crystal	space group	method	remark	enthalpy of mixing ΔH_mix from the I-43m end members Ca4Sc6O13 and Ca4Ga6O13 [meV/atom]
tetragonal Ca4Sc2Ga4O13	I-42m, no. 121	AM05	doubtful: it includes the strain energy of another functional's geometry	5.175
tetragonal Ca4Sc4Ga2O13	I-42m, no. 121	HSE06	doubtful: it includes the strain energy of another functional's geometry	2.540